According to r²SCAN molecular dynamics, the recoil ejection of In from the surface of bare (110)-oriented InP surface (kick 25° from the outward normal at a random open azimuth to the In atom with 3 In-P bonds to the surface, 0.64 Å below the highest atom, 1.47 nm² cell at 0 K, single trajectory after a 6.631 eV recoil) has a pull-back force on In at 162.27 fs of 0.83 eV/Å, a pull-back force on In at 199.83 fs of 0.83 eV/Å and a pull-back force on In at 245.75 fs of 0.32 eV/Å.